Q: What does MACE-MPA-0 (machine-learned potential) give for In2Ga3AsBi4 [R3m]?
A: The bulk modulus K is 39 GPa.

Task: estimate the GFN1-xTB (tight binding) result for MgPb3Se3Te [R3m].
Answer: bulk modulus K 48 GPa

Task: estimate the HSE06 result for V4GaSnC2 [P-6m2].
Answer: bulk modulus K 191 GPa

Q: What does SevenNet-0 (machine-learned potential) give for Hf2V3Co [R-3m]?
A: The bulk modulus K is 162 GPa.

Q: What does SevenNet-l3i5 (machine-learned potential) give for Ag2ZnZrTe4 [I-4]?
A: The bulk modulus K is 37 GPa.

Task: estimate the PET-OMat-S (machine-learned potential) result for Hf2NbAs [P4/mmm].
Answer: bulk modulus K 129 GPa

Task: estimate the LDA result for PdIn2F6 [Fm-3m].
Answer: bulk modulus K 31 GPa

Task: estimate the PBEsol result for AgGaGeSeS3 [P1].
Answer: bulk modulus K 38 GPa

Q: What does rVV10 give for ZrTe2Se [P2_1/m]?
A: The bulk modulus K is 38 GPa.

Q: What does PBEsol give for La2Y3LiS8 [P1]?
A: The bulk modulus K is 75 GPa.

Task: estimate the PET-OMat-S (machine-learned potential) result for TaWMo2P4 [Fmm2].
Answer: bulk modulus K 208 GPa

Q: What does HSE06 give for V3MoN4 [P-6m2]?
A: The bulk modulus K is 386 GPa.

Task: estimate the rVV10 result for ordered HfS0.5Se1.5 [P-3m1].
Answer: bulk modulus K 36 GPa

Q: What does PBEsol give for NbRh2Al3 [P4/mmm]?
A: The bulk modulus K is 186 GPa.

Task: estimate the PBEsol result for PdPt5Ag2 [Immm].
Answer: bulk modulus K 231 GPa

Q: What does PBEsol give for BaVF6 [R-3m]?
A: The bulk modulus K is 57 GPa.

Q: What does PBEsol give for SrZnAsF [P4/nmm]?
A: The bulk modulus K is 60 GPa.

Task: estimate the PBEsol result for Al3InP3Sb [Pmm2].
Answer: bulk modulus K 72 GPa

Task: estimate the HSE06 result for copper thiophosphate [P-43m].
Answer: bulk modulus K 77 GPa

Q: What does HSE06 give for LaInAlGe2 [P3m1]?
A: The bulk modulus K is 67 GPa.

Task: estimate the PET-MAD-S 1.6+D3(BJ) (machine-learned potential) result for InGaPoSe2 [Cc].
Answer: bulk modulus K 22 GPa

Task: estimate the PET-OMAD-S (machine-learned potential) result for Sr2Al2Si2P3N3 [P1].
Answer: bulk modulus K 104 GPa

Task: estimate the r²SCAN+D3(BJ) result for TiAs2O6Cl2 [P-3].
Answer: bulk modulus K 13 GPa

Task: estimate the r2SCAN result for CdInSbSe [R3m].
Answer: bulk modulus K 46 GPa

Q: What does EAM (force field) give for TiPtCu4 [F-43m]?
A: The bulk modulus K is 166 GPa.

Task: estimate the HSE06+D3(BJ) result for ThSe2Cl2 [C2/m].
Answer: bulk modulus K 25 GPa

Task: estimate the HISS result for BeZnTe2 [I-42d].
Answer: bulk modulus K 57 GPa

Q: What does PET-MAD-S 1.6 (machine-learned potential) give for VRuBi [F-43m]?
A: The bulk modulus K is 160 GPa.

Task: estimate the PET-OMat-S (machine-learned potential) result for CsMg2Cd2P3 [P4mm].
Answer: bulk modulus K 30 GPa

Task: estimate the SevenNet-0 (machine-learned potential) result for Mg2Zn3S4Te [R3m].
Answer: bulk modulus K 56 GPa

Q: What does PET-MAD-S 1.6 (machine-learned potential) give for Ta2VC2Si [I4mm]?
A: The bulk modulus K is 203 GPa.

Task: estimate the HSE06 result for KLaIn2Br6 [R3].
Answer: bulk modulus K 11 GPa